HSE06 on r2SCAN geometries run on amorphous indium gallium oxide with an atomic In:Ga ratio of 1:2, O atom (bonded to 2 In and 1 Ga; 3.14 Å from the defect) at an O vacancy (charge 0; the missing O was bonded to 2 In and 1 Ga; nearest metals Ga at 1.4 Å, In at 2.1 Å, In at 2.5 Å, Ga at 2.9 Å and Ga at 3.3 Å) (remark: such values missed their lab check; a learned potential made the glass) finished: quadrupole coupling C_Q of ¹⁷O = 4.42 MHz